We ran harmonic transition-state theory on r2SCAN+rVV10//rev-vdW-DF2 on H atom transfer from adsorbed WO(OH) to the Si-terminated (112) surface of tetragonal WSi2, leaving WO2* (remark: the same calculation in rev-vdW-DF2 missed its lab check on barriers) and found that its log10 k_fwd (s⁻¹) at 200 °C is 2.1, its log10 k_fwd (s⁻¹) at 300 °C is 3.8 and its log10 k_fwd (s⁻¹) at 400 °C is 5.1.